DFT results

| compound | space group | case | functional | remark | result |
|---|---|---|---|---|---|
| clean Ge(111)-2×2 with adatoms | - | reaction PH3(g) → PH2* + H* (dissociative adsorption; PH2 goes to the Ge rest atom and H to the Ge adatom) at an adatom and the nearest rest atom (bare Ge and bare Ge), 1.66 nm² cell | rev-vdW-DF2//r2SCAN+rVV10 | r2SCAN+rVV10 missed its lab check on barriers | activation barrier (from the adsorbed state) 0.30 eV; transition-state energy (relative to the separated reactants) 0.21 eV; reverse barrier 0.82 eV; overall barrier (largest rise from any state to a later one) 0.30 eV |
| amorphous InGaZnO4 of low density (5.53 g/cm³) | - | O atom (bonded to 1 In and 2 Ga; 2.73 Å from the defect) at an O vacancy holding two H (charge +2; as one H on metal and a hydroxyl; the missing O was bonded to 2 In and 2 Zn; nearest metals In at 1.9 Å, In at 2.1 Å, Zn at 2.4 Å, Zn at 3.1 Å and Ga at 3.6 Å) | HSE06 on r2SCAN geometries | such values missed their lab check; a learned potential made the glass | quadrupole coupling C_Q of ¹⁷O 6.00 MHz |
| amorphous Ga-Zn oxide (Ga:Zn = 5:1) | - | Ga atom (bonded to 4 O; 3.49 Å from the defect) at an O vacancy holding one H (charge +1; as H on metal; the missing O was bonded to 3 Ga; nearest metals Ga at 1.7 Å, Ga at 1.8 Å, Ga at 2.2 Å, Ga at 3.5 Å and Ga at 3.5 Å) | LAK on r2SCAN geometries | such values missed their lab check; a learned potential made the glass | quadrupole coupling C_Q of ⁷¹Ga -15.3 MHz |
| O-covered Mo(110) (0.50 ML, threefold sites, 2×1) | - | P atom (bonded to 3 H, and to Mo of the surface) of intact adsorbed PH3, 0.89 nm⁻² coverage | RPBE ΔSCF on r2SCAN+rVV10 geometries | not checked against measurements | core-level P 2p3/2 binding-energy shift (relative to P bonded to 3 H in gaseous PH3, after adding the adsorbate-free surface's work function) -1.38 eV |
| elemental silicon | - | Bi at a substitutional site neighboring S at a substitutional site (BiSi–SSi), charge +1, atom: Bi with 3 Si at 2.63 Å and 1 S at 3.16 Å, part of the defect | PBEsol ΔSCF on r2SCAN geometries | such values missed their lab check, which had only other elements; one k-point can split like atoms by about 0.3 eV; the frozen core may make Bi's shifts too large | core-level Bi 4f binding-energy shift (relative to Bi on Si's site at charge +1) -0.67 eV |
| Si-O hydrolysis aided by H$_2$PO$_4$⁻ (aqueous, SiO$_2$ modeled as the cluster Si(OSiH$_3$)$_2$(OH)-OSiH$_3$) | - | 1 M etchant, 3 more waters treated explicitly, associative channel | LC-ωPBE-D3(BJ)/SMD//B3LYP-D4 | this method missed its lab check; the change with temperature is unreliable | log10 of the Eyring rate per bond in s⁻¹ (80 °C, 1 mol/L of etchant) 2.0; log10 of the Eyring rate per bond in s⁻¹ (160 °C, 1 mol/L of etchant) 2.0 |
| gas-phase dissociative ionization e⁻ + SiH2(iPr) → SiH2 + iPr⁺ + 2 e⁻ | - | - | r2SCAN-D4//ωB97X-D3(BJ) | not checked against measurements | thermochemical threshold energy at 0 K 9.96 eV |
| gallium mononitride | P6$_3$mc | wurtzite, (0001)[1-100] shear at a fixed hydrostatic pressure of 4 GPa, other stress components relaxed, stress and strain relative to the hydrostatic state | DFT-PBEsol | - | true shear stress (at 21% shear strain) 15.9 GPa; true shear stress (at 24.5% shear strain) 17.5 GPa; true shear stress (at 28% shear strain) 18.6 GPa; true shear stress (at 31.5% shear strain) 19.3 GPa; true shear stress (at 35% shear strain) 19.3 GPa |
| gaseous IrF2 | - | name: iridium difluoride | PBE0-D3(BJ)//ωB97X-D3(BJ) | the doublet is spin-contaminated, so the true gap may differ much | electronic energy of the doublet relative to the quartet 0.34 eV |
| β-Si3N4(0001) with 6.0 NH2 and 6.0 NH per nm² | - | etch step (*N)2(*NH)Si(NH2) + FNO(g) → (*N)2(*NH)SiF + NH2(NO)(g) (FNO replacing NH2), 1.50 nm² cell | rev-vdW-DF2//r2SCAN+rVV10 | r2SCAN+rVV10 missed its lab check on barriers; a lower path may exist | activation barrier (from the adsorbed state) 0.81 eV; transition-state energy (relative to the separated reactants) 0.40 eV; reverse barrier (from the adsorbed products) 2.34 eV |
| clean Ru(0001) surface | - | tetrakis(dimethylamido)hafnium adsorbed on a full inhibitor layer of 3-hexyne (bound by hexyne → C6H9* + ½ H2; 3.2 per nm²), less one molecule per cell,, surface cell area 1.57 nm², p = 10 Pa | transition-state theory on r2SCAN+rVV10 | not checked against measurements; a better pose may have been missed; with estimated vibrations | log10 of the equilibrium fractional coverage by the intact molecule, ignoring reactions (250 °C) -9.4 |
| reaction Ir(C2H4)2(acac)(g) + 16 H2O(g) → Ir(s) + 9 CO2(g) + 47/2 H2(g) | - | acac: acetylacetonate | CCSD(T) with measured sublimation enthalpies | - | reaction enthalpy at 298 K 6.55 eV |
| aminated monoclinic HfO2(001), with 3.8 bridging NH2 and 3.8 bridging OH per nm² | - | reaction N-H* + HfCl4 → N-HfCl3* + HCl (first ligand exchange), surface supercell of 1.06 nm² | r2SCAN+rVV10 | other bonds change too | zero-point correction to the activation barrier (from the adsorbed state) -0.14 eV; zero-point correction to the transition-state energy (relative to the separated reactants) -0.12 eV; zero-point correction to the reaction energy (from the separated reactants to the separated products) -0.15 eV |
| Si$_{32}$C$_{16}$O$_{48}$H$_{32}$ model of organosilicate glass (SiCOH) in which one bridge in four is CH$_2$ | - | reaction Si-C + HF → Si-F + H-C of one molecule with one Si-C bond, scission of one 1.85 Å bond chosen for its low-lying transition state, with 2 O and 2 C around the attacked silicon and 2 H and 2 Si around the leaving carbon, whose other bonds lie 107°, 108° and 120° from it | r2SCAN on r2SCAN+rVV10 geometries | not checked against measurements; the glass is a bond-switching model | energy of the molecule beside the bond before it reacts (relative to the free gas and the empty glass) -0.41 eV |
| Si$_{0.5}$Ge$_{0.5}$(100)-(2×1), with one H on each dimer atom | - | etch step (*Ge)2(*SiH)GeH + HF(g) → (*Ge)(*SiH)GeHF + *GeH (HF breaking the Ge-Ge back bond), cell area 1.22 nm² | ωB97M-V//r2SCAN+rVV10 | not checked against measurements; one random arrangement of the alloy | adsorption energy before reaction (negative if bound) -0.21 eV; reaction energy (from the separated reactants to the product) 0.35 eV |
| reactant complex of the gas-phase oxidative addition Rh(acac) + N2H4 → Rh(acac)(NH2)2 | - | triplet; acac: acetylacetonate | PBE0-D3(BJ)//ωB97X-D3(BJ) | not checked against measurements; a ground state's spin is unsure | enthalpy at 298 K relative to the separated reactants -122.6 kJ/mol |
| sapphire (aluminum(III) oxide) | - | C substituting for Al neighboring Cl substituting for O (CAl–ClO), charge +2, C1 symmetry, local vibrational mode: the 3rd highest of 3, mostly of atoms other than the defect's C | HSE06 at r2SCAN's lattice | its lab check passed, but had no case like this | harmonic wavenumber 1103 cm-1 |
| the aqueous cleavage of the Ge-Si bond of GeH(OH)2-SiH3 (a cluster model of SiGe) by F⁻ | - | 3 further explicit waters, etchant at 1 mol/L, associative path | ωB97M-V/C-PCM//B3LYP-D4 | this method missed its lab check | Gibbs energy of the product complex relative to the separated reactants (25 °C) -13.2 kJ/mol |
| ordered Hf$_{0.5}$Zr$_{0.5}$O$_2$ | Pc | Au interstitial migration, an ordered alloy, path: the lowest for long-range travel along one line, charge +3 | DFT-PBEsol | depends on the cell's size; a rival form or path lies close; not checked against measurements | lowest principal value of the saddle's elastic dipole less the ground state's orientation average (positive if it expands the crystal) -17.9 eV; middle principal value of the saddle's elastic dipole less the ground state's orientation average (positive if it expands the crystal) -5.2 eV; highest principal value of the saddle's elastic dipole less the ground state's orientation average (positive if it expands the crystal) 10.1 eV |
| o-Hf$_{0.5}$Zr$_{0.5}$O$_2$(100)/a-SiO$_2$ heterostructure | - | Zr atom (bonded to 6 O at 1.99 to 2.20 Å; 2.4 Å from the defect's centre; 3.8 Å into the orthorhombic Hf0.5Zr0.5O2 from the interface) at an O vacancy (charge +2; 3.0 Å into the orthorhombic Hf0.5Zr0.5O2 from the interface) in a stack | PBEsol ΔSCF on HSE06 geometries | atoms' shifts narrowly missed their lab check; one small model of the interface; the alloy is an ordered stand-in | core-level Zr 3d binding-energy shift (relative to the mean line inside the orthorhombic Hf0.5Zr0.5O2 without the defect) 0.28 eV; initial-state part of the Zr 3d shift (relative to the mean line inside the orthorhombic Hf0.5Zr0.5O2 without the defect) 0.27 eV; final-state (screening) part of the Zr 3d shift (relative to the mean line inside the orthorhombic Hf0.5Zr0.5O2 without the defect) 0.01 eV |
| AlH(CH$_3$)Cl on Al/Ni-terminated NiAl(110) | - | - | rev-vdW-DF2 | - | zero-point energy change on adsorption 0.03 eV; net Bader charge on the adsorbate 0.04 e; work function change on adsorption (one adsorbate per 0.94 nm²) -0.04 eV; highest harmonic wavenumber of the adsorbate 3011 cm-1 |
| amorphous SiO$_2$ bearing 4.1 OH groups per square nanometer | - | C atom (in a molecule with no bond to the surface; bonded to H, 2 C and Hf; one of 10 alike) of intact adsorbed HfCp2Me2, 0.69 nm⁻² coverage | r2SCAN+rVV10 | one small patch, and a learned potential made the glass; the surface is metastable, as it has a lower form | bond length C-H 1.08 Å; bond length C-C 1.41 Å; bond length C-Hf 2.52 Å; height above the adsorbate-free surface's top heavy atom 2.6 Å |
| a-Si$_4$O$_5$N$_2$ | - | reaction Si-N + HF → Si-F + H-N of one molecule with one Si-N bond, single representative site, d(Si–N) = 1.71 Å, attacked Si coordination: 1 O + 3 N, leaving N coordination: 3 Si, ∠Si–N–Si = 113° and 119° to the breaking bond | rev-vdW-DF2 on r2SCAN+rVV10 geometries | not checked against measurements; a learned potential made the glass | energy of the molecule beside the bond before it reacts (relative to the free gas and the empty glass) -0.43 eV |
| interstitial oxygen in amorphous indium gallium zinc oxide (In:Ga:Zn = 1:1:2) | - | peroxide dumbbell when relaxed at charge 0, O–Ga 1.97/2.05 Å at one end, O–Ga 1.92 Å and O–Zn 1.95 Å at the other | HSE06 (relaxed in HSE06) | a learned potential made the glass; not checked against measurements, and a related check on crystals missed; one site in one model; includes a lasting rearrangement of the glass | effective correlation energy U -0.84 eV |